Q: What does r2SCAN+rVV10 with HSE06 band edges give for the 2D heterostructure InOBr/MoSi2N4 (remark: this method failed a lab check: barrier for holes)?
A: The valence band offset Ev(MoSi2N4) − Ev(InOBr) is 2.01 eV.